Mg$_{6}$Pt$_{5}$Zn (P2/m) was studied in DFT-r2SCAN (remark: metallic, and in good metals electrons carry most of the heat), where its K/G equals 2.29, its speed of sound (longitudinal) equals 4.18 km/s, its transverse sound velocity equals 2.20 km/s, its average speed of sound equals 2.46 km/s, its Debye temperature (Θ$_{D}$) equals 292 K and its minimum lattice thermal conductivity equals 0.76 W/m-K.

MgSnN2 (Pna21) was studied in DFT-r2SCAN, where its K/G equals 2.00, its speed of sound (longitudinal) equals 6.59 km/s, its transverse sound velocity equals 3.61 km/s, its average speed of sound equals 4.03 km/s, its Debye temperature (Θ$_{D}$) equals 498 K and its minimum lattice thermal conductivity equals 1.3 W/m-K.

Within DFT-r2SCAN, La5AgSn3 (P63/mcm) (remark: metallic, and in good metals electrons carry most of the heat) is found to have a K/G of 1.90, a speed of sound (longitudinal) of 3.66 km/s, a transverse sound velocity of 2.03 km/s, an average speed of sound of 2.27 km/s, a Debye temperature (Θ$_{D}$) of 213 K and a minimum lattice thermal conductivity of 0.43 W/m-K.

PtCrRhO$_{6}$ (P$\bar{3}$1c) was studied in DFT-r2SCAN (remark: metallic, and in good metals electrons carry most of the heat), where its K/G equals 2.32, its speed of sound (longitudinal) equals 6.79 km/s, its transverse sound velocity equals 3.55 km/s, its average speed of sound equals 3.97 km/s, its Debye temperature (Θ$_{D}$) equals 549 K and its minimum lattice thermal conductivity equals 1.7 W/m-K.

Ag$_{2}$GaSbS$_{4}$ (Pmn2$_{1}$) was studied in DFT-r2SCAN, where its K/G equals 2.86, its speed of sound (longitudinal) equals 3.81 km/s, its transverse sound velocity equals 1.86 km/s, its average speed of sound equals 2.09 km/s, its Debye temperature (Θ$_{D}$) equals 218 K and its minimum lattice thermal conductivity equals 0.52 W/m-K.

NaGaH4 (Cmcm) was studied in DFT-r2SCAN, where its K/G equals 1.80, its speed of sound (longitudinal) equals 3.64 km/s, its transverse sound velocity equals 2.06 km/s, its average speed of sound equals 2.29 km/s, its Debye temperature (Θ$_{D}$) equals 290 K and its minimum lattice thermal conductivity equals 0.78 W/m-K.

Within r2SCAN+U, MgNb4VO12 (P1) is found to have a K/G of 1.80, a speed of sound (longitudinal) of 6.25 km/s, a transverse sound velocity of 3.53 km/s, an average speed of sound of 3.92 km/s, a Debye temperature (Θ$_{D}$) of 509 K and a minimum lattice thermal conductivity of 1.4 W/m-K.

Within r2SCAN+rVV10, (NH$_{4}$)$_{4}$HgBr$_{6}$ (P4/mnc) is found to have a K/G of 1.76, a speed of sound (longitudinal) of 2.98 km/s, a transverse sound velocity of 1.69 km/s, an average speed of sound of 1.88 km/s, a Debye temperature (Θ$_{D}$) of 237 K and a minimum lattice thermal conductivity of 0.63 W/m-K.

LaScO3 (P63/mmc) was studied in DFT-r2SCAN, where its K/G equals 2.34, its speed of sound (longitudinal) equals 6.74 km/s, its transverse sound velocity equals 3.51 km/s, its average speed of sound equals 3.93 km/s, its Debye temperature (Θ$_{D}$) equals 474 K and its minimum lattice thermal conductivity equals 1.3 W/m-K.

alpha-MnF$_{4}$ was studied in r2SCAN+U, where its K/G equals 1.48, its speed of sound (longitudinal) equals 3.88 km/s, its transverse sound velocity equals 2.31 km/s, its average speed of sound equals 2.56 km/s, its Debye temperature (Θ$_{D}$) equals 332 K and its minimum lattice thermal conductivity equals 0.90 W/m-K.

europium orthotantalate (C2/c) was studied in DFT-r2SCAN, where its K/G equals 2.10, its speed of sound (longitudinal) equals 5.31 km/s, its transverse sound velocity equals 2.87 km/s, its average speed of sound equals 3.20 km/s, its Debye temperature (Θ$_{D}$) equals 408 K and its minimum lattice thermal conductivity equals 1.1 W/m-K.

C$_{16}$H$_{14}$CdN$_{6}$S$_{4}$ (P$\bar{1}$) was studied in r2SCAN+rVV10, where its K/G equals 2.94, its speed of sound (longitudinal) equals 3.68 km/s, its transverse sound velocity equals 1.78 km/s, its average speed of sound equals 2.00 km/s, its Debye temperature (Θ$_{D}$) equals 258 K and its minimum lattice thermal conductivity equals 0.76 W/m-K.

Within r2SCAN+U, Ca2ScMoO6 (C2/m) is found to have a K/G of 2.03, a speed of sound (longitudinal) of 7.96 km/s, a transverse sound velocity of 4.34 km/s, an average speed of sound of 4.84 km/s, a Debye temperature (Θ$_{D}$) of 627 K and a minimum lattice thermal conductivity of 1.8 W/m-K.

Within DFT-r2SCAN, NbV$_{4}$Sn (F$\bar{4}$3m) (remark: metallic, and in good metals electrons carry most of the heat) is found to have a K/G of 3.67, a speed of sound (longitudinal) of 5.55 km/s, a transverse sound velocity of 2.48 km/s, an average speed of sound of 2.80 km/s, a Debye temperature (Θ$_{D}$) of 336 K and a minimum lattice thermal conductivity of 0.95 W/m-K.

C$_{10}$H$_{12}$F$_{6}$FeN$_{4}$O$_{6}$S$_{2}$ (P$\bar{1}$) was studied in r2SCAN+rVV10, where its K/G equals 2.01, its speed of sound (longitudinal) equals 3.42 km/s, its transverse sound velocity equals 1.87 km/s, its average speed of sound equals 2.09 km/s, its Debye temperature (Θ$_{D}$) equals 277 K and its minimum lattice thermal conductivity equals 0.79 W/m-K.

Within DFT-r2SCAN, V$_{2}$CrNi (P4/mmm) (remark: metallic, and in good metals electrons carry most of the heat) is found to have a K/G of 2.14, a speed of sound (longitudinal) of 6.10 km/s, a transverse sound velocity of 3.27 km/s, an average speed of sound of 3.66 km/s, a Debye temperature (Θ$_{D}$) of 471 K and a minimum lattice thermal conductivity of 1.3 W/m-K.

Within DFT-r2SCAN, NaCuAsO$_{4}$ (P2$_{1}$/c) is found to have a K/G of 2.01, a speed of sound (longitudinal) of 5.74 km/s, a transverse sound velocity of 3.14 km/s, an average speed of sound of 3.50 km/s, a Debye temperature (Θ$_{D}$) of 456 K and a minimum lattice thermal conductivity of 1.3 W/m-K.

TlAs$_{4}$O$_{6}$Br (P6/mmm) was studied in r2SCAN+rVV10, where its K/G equals 1.96, its speed of sound (longitudinal) equals 3.93 km/s, its transverse sound velocity equals 2.16 km/s, its average speed of sound equals 2.41 km/s, its Debye temperature (Θ$_{D}$) equals 274 K and its minimum lattice thermal conductivity equals 0.67 W/m-K.

Within DFT-r2SCAN, Mn3PdPt12 (P4/mmm) (remark: metallic, and in good metals electrons carry most of the heat) is found to have a K/G of 2.69, a speed of sound (longitudinal) of 4.38 km/s, a transverse sound velocity of 2.18 km/s, an average speed of sound of 2.45 km/s, a Debye temperature (Θ$_{D}$) of 296 K and a minimum lattice thermal conductivity of 0.80 W/m-K.

Within DFT-r2SCAN, Ba$_{2}$AlNbO$_{6}$ (Fm$\bar{3}$m) is found to have a K/G of 1.67, a speed of sound (longitudinal) of 7.00 km/s, a transverse sound velocity of 4.04 km/s, an average speed of sound of 4.49 km/s, a Debye temperature (Θ$_{D}$) of 573 K and a minimum lattice thermal conductivity of 1.5 W/m-K.

MgZr4Ru5 (P4/mmm) was studied in DFT-r2SCAN (remark: metallic, and in good metals electrons carry most of the heat), where its K/G equals 2.06, its speed of sound (longitudinal) equals 5.67 km/s, its transverse sound velocity equals 3.08 km/s, its average speed of sound equals 3.43 km/s, its Debye temperature (Θ$_{D}$) equals 398 K and its minimum lattice thermal conductivity equals 1.0 W/m-K.

BaLa$_{2}$PdO$_{5}$ (P4/mbm) was studied in DFT-r2SCAN, where its K/G equals 2.37, its speed of sound (longitudinal) equals 5.21 km/s, its transverse sound velocity equals 2.71 km/s, its average speed of sound equals 3.03 km/s, its Debye temperature (Θ$_{D}$) equals 361 K and its minimum lattice thermal conductivity equals 0.95 W/m-K.

CaLa$_{2}$Te$_{4}$ (I$\bar{4}$2d) was studied in r2SCAN+rVV10, where its K/G equals 1.86, its speed of sound (longitudinal) equals 3.69 km/s, its transverse sound velocity equals 2.06 km/s, its average speed of sound equals 2.30 km/s, its Debye temperature (Θ$_{D}$) equals 215 K and its minimum lattice thermal conductivity equals 0.43 W/m-K.

TmCr$_{2}$Si$_{2}$ (I4/mmm) was studied in DFT-r2SCAN (remark: metallic, and in good metals electrons carry most of the heat), where its K/G equals 1.51, its speed of sound (longitudinal) equals 5.45 km/s, its transverse sound velocity equals 3.23 km/s, its average speed of sound equals 3.58 km/s, its Debye temperature (Θ$_{D}$) equals 419 K and its minimum lattice thermal conductivity equals 1.0 W/m-K.